DFT results

r2SCAN with HSE06 band edges run on Sc11Nb3O24 in P1, Ti_Nb, 1a (0.75, 0.75, 0.75), allowed μi giving the lowest defect ΔHf finished: formation energy (charge -1, Fermi level at VBM) = 2.22 eV